Computed values

Compound; Functional; Remark; Activation barrier from the adsorbed reactant [eV]
C2H5(a) → C2H4(a) + H(a) on the Mo(111) facet; optB88-vdW//rev-vdW-DF2; the same calculation in rev-vdW-DF2 missed its lab check; 0.50